Computed values

Cs2SrCaBr6 (C2/m, no. 12) / HSE06 / computed minimum direct energy gap 5.74 eV
calcium fluoride (CaF2) (P63/mmc, no. 194) / HSE06 / computed minimum direct energy gap 8.19 eV / volumetric mass density 3.46 g/cm3; vs experiment: CaF2 (CaF2 type, Fm-3m): density = 3.18 g/cm³; CaF2 (fluorite, Fm-3m): smallest direct gap = 11.7 eV (single crystal, Γ15-Γ1 interband transition, above exciton peak, reflection spectra)
AuGa (Pnma) / r2SCAN / shear elastic modulus 27 GPa / Young's modulus 74 GPa
LiYBr2 (P63/mmc, no. 194) / r2SCAN / incompressibility 39 GPa